A W dopant on a Ga site (W_Ga) in zinc-blende GaSb (F-43m) (charge state +1, 2 unpaired electrons, free-carrier scattering neglected, defect concentration 1 × 10²⁰ cm⁻³) was studied in r2SCAN + T-matrix and Boltzmann transport (remark: this method missed its lab check on dopants that give free carriers; the defect's scattering is probably a little low; leaves out scattering by the defect's spin or reorientation), where its thermal conductivity (lattice part, 200 K) equals 26.0 W/m-K, its thermal conductivity (lattice part, 400 K) equals 15.3 W/m-K and its thermal conductivity (lattice part, 600 K) equals 10.7 W/m-K.

Interstitial Ni (Ni_i) in 2H-AlN (defect charge +1, spin moment 1 μB, n_def = 1×10²⁰ cm⁻³, scattering by free carriers excluded, direction-averaged) was studied in HSE06 (partly with r2SCAN force constants) + T-matrix and Boltzmann transport (remark: the same calculation in r2SCAN missed its lab check on dopants that give free carriers; the defect's scattering is probably a little low; leaves out scattering by the defect's spin or reorientation), where its thermal conductivity (lattice part, 200 K) equals 154 W/m-K, its thermal conductivity (lattice part, 400 K) equals 94.3 W/m-K and its thermal conductivity (lattice part, 600 K) equals 69.9 W/m-K.

A Co dopant on a B site (Co_B) in cubic BN (neutral defect with 2 unpaired electrons, concentration 1 × 10²⁰ cm⁻³) was studied in PBEsol (partly with r2SCAN force constants) + T-matrix and Boltzmann transport (remark: the same calculation in r2SCAN missed its lab check; leaves out scattering by the defect's spin or reorientation; rough, as its electronic state depends on the k-points; the force constants are rough; sensitive to a small gap between the defect's levels), where its thermal conductivity (lattice part, 200 K) equals 471 W/m-K, its thermal conductivity (lattice part, 400 K) equals 282 W/m-K and its thermal conductivity (lattice part, 600 K) equals 244 W/m-K.

Within HSE06 (partly with r2SCAN force constants) + T-matrix and Boltzmann transport, a C dopant on an O site (C_O) in alpha-Al2O3 (1×10^20 uncharged defects per cm³, each with 2 unpaired electrons, mean over directions) (remark: the same calculation in r2SCAN missed its lab check; leaves out scattering by the defect's spin or reorientation) is found to have a thermal conductivity (lattice part, 200 K) of 65.2 W/m-K, a thermal conductivity (lattice part, 400 K) of 24.5 W/m-K and a thermal conductivity (lattice part, 600 K) of 15.8 W/m-K.

A substitutional Sr dopant (Sr_Ge) in diamond-cubic Ge (charge state -2, off-site Sr (interstitial–vacancy-like), free-carrier scattering neglected, defect concentration 1×10²⁰ cm⁻³) was studied in HSE06 (partly with r2SCAN force constants) + T-matrix and Boltzmann transport (remark: the same calculation in r2SCAN missed its lab check on dopants that give free carriers; from a small supercell, whose images affect the defect strongly; rough, as an atom is too loosely held to be harmonic), where its thermal conductivity (lattice part, 200 K) equals 24.7 W/m-K, its thermal conductivity (lattice part, 400 K) equals 16.9 W/m-K and its thermal conductivity (lattice part, 600 K) equals 13.3 W/m-K.

Within r2SCAN + T-matrix and Boltzmann transport, a Ru dopant on an Al site (Ru_Al) in zinc-blende AlP (F-43m) (1×10²⁰ cm⁻³ of defects in the +1 charge state, neglecting phonon-carrier scattering) (remark: this method missed its lab check on dopants that give free carriers; the defect's scattering is probably a little low) is found to have a thermal conductivity (lattice part, 200 K) of 68.7 W/m-K, a thermal conductivity (lattice part, 400 K) of 39.5 W/m-K and a thermal conductivity (lattice part, 600 K) of 28.2 W/m-K.

A B dopant on an O site (B_O) in B1 MgO (neutral defect with 3 unpaired electrons, concentration 1 × 10²⁰ cm⁻³) was studied in r2SCAN + T-matrix and Boltzmann transport (remark: this method missed its lab check; leaves out scattering by the defect's spin or reorientation), where its thermal conductivity (lattice part, 200 K) equals 71.0 W/m-K, its thermal conductivity (lattice part, 400 K) equals 34.1 W/m-K and its thermal conductivity (lattice part, 600 K) equals 22.0 W/m-K.

An As dopant on a Te site (As_Te) in zinc-blende ZnTe (1×10²⁰ cm⁻³ of defects in the -1 charge state, neglecting phonon-carrier scattering) was studied in HSE06 (partly with r2SCAN force constants) + T-matrix and Boltzmann transport (remark: the same calculation in r2SCAN missed its lab check on dopants that give free carriers; the defect's scattering is probably a little low), where its thermal conductivity (lattice part, 200 K) equals 24.8 W/m-K, its thermal conductivity (lattice part, 400 K) equals 11.6 W/m-K and its thermal conductivity (lattice part, 600 K) equals 7.07 W/m-K.

Within HSE06 (partly with r2SCAN force constants) + T-matrix and Boltzmann transport, a Ta dopant on a C site (Ta_C) in 4H-SiC (P63mc) (4H lattice with 1·10²⁰ cm⁻³ Ta_C(k) centers, off-site geometry, +2 charge state, 1 unpaired electron each, ignoring phonon scattering by electrons and holes, average over x, y and z) (remark: the same calculation in r2SCAN missed its lab check on dopants that give free carriers; the defect's scattering is probably a little low; leaves out scattering by the defect's spin or reorientation; from a small supercell, whose images affect the defect strongly) is found to have a thermal conductivity (lattice part, 200 K) of 135 W/m-K, a thermal conductivity (lattice part, 400 K) of 80.5 W/m-K and a thermal conductivity (lattice part, 600 K) of 62.4 W/m-K.

A Cr dopant on a Sn site (Cr_Sn) in rutile SnO2 (1×10^20 uncharged defects per cm³, each with 2 unpaired electrons, mean over directions) was studied in r2SCAN + T-matrix and Boltzmann transport (remark: this method missed its lab check; leaves out scattering by the defect's spin or reorientation), where its thermal conductivity (lattice part, 200 K) equals 60.3 W/m-K, its thermal conductivity (lattice part, 400 K) equals 28.9 W/m-K and its thermal conductivity (lattice part, 600 K) equals 19.0 W/m-K.

A K dopant on an In site (K_In) in ZB InP (charge state -2, off-center K, free-carrier scattering neglected, defect concentration 1×10²⁰ cm⁻³) was studied in HSE06 (partly with r2SCAN force constants) + T-matrix and Boltzmann transport (remark: the same calculation in r2SCAN missed its lab check on dopants that give free carriers; the defect's scattering is probably a little low), where its thermal conductivity (lattice part, 200 K) equals 24.3 W/m-K, its thermal conductivity (lattice part, 400 K) equals 14.8 W/m-K and its thermal conductivity (lattice part, 600 K) equals 10.8 W/m-K.

A Cr dopant on a Ge site (Cr_Ge) in zinc-blende GeSi (ordered configuration, -1 charge state, 3 unpaired spins, carrier scattering excluded, defect density 1e20 cm⁻³) was studied in PBEsol (partly with r2SCAN force constants) + T-matrix and Boltzmann transport (remark: the same calculation in r2SCAN missed its lab check on dopants that give free carriers; leaves out scattering by the defect's spin or reorientation; rough, as its electronic state depends on the k-points; the real, disordered material conducts heat much less well), where its thermal conductivity (lattice part, 200 K) equals 28.6 W/m-K, its thermal conductivity (lattice part, 400 K) equals 20.7 W/m-K and its thermal conductivity (lattice part, 600 K) equals 16.5 W/m-K.